Computed values

When AgCd₂InS₄ in I4̄2m, #121 is calculated with DFT (r2SCAN), the energy of formation is -0.7 eV/atom. When AgZnGa2 in Cmcm is calculated with DFT (PBEsol), the energy of formation is 0.1 eV/atom. When PtN2O2 in R-3m is calculated with RPA@r2SCAN, the energy of formation is -0.3 eV/atom. We ran HSE06+D3(BJ) on C₂H₇N₃S₂ in P1̄, #2 and found that its energy of formation is 0.0 eV/atom. We ran PET-OMAD-S+D3(BJ) (machine-learned potential) on KBiSSe in R3m, #160 (R3m ordering, 50% unlike pairs) and found that its energy of formation is -0.9 eV/atom. We ran DFT (r2SCAN) on KMgCuS₂ in P2/c, #13 (remark: doubtful: it includes the strain energy of another functional's geometry) and found that its energy of formation is -1.2 eV/atom. When Lu₄PdPtAl₂ in Pmm2, #25 is calculated with DFT (r2SCAN), the energy of formation is -0.8 eV/atom. We ran hybrid DFT (HSE06) on BaCaHg₂As₂ in P3̄m1, #164 (remark: doubtful: it includes the strain energy of another functional's geometry) and found that its energy of formation is -0.7 eV/atom. We ran DFT (r2SCAN) on Ir₇In in Fm3̄m, #225 and found that its energy of formation is 0.0 eV/atom. We ran RPA@r2SCAN on RbKCdTe in F4̄3m, #216 (remark: doubtful: it includes the strain energy of another functional's geometry) and found that its energy of formation is -0.7 eV/atom. When Co₂Pt₇ in Fmmm, #69 is calculated with DFT (LDA) (remark: doubtful: it includes the strain energy of another functional's geometry), the energy of formation is 0.0 eV/atom. When BaRu2Ga5 in Immm is calculated with hybrid DFT (HSE06), the energy of formation is -0.4 eV/atom.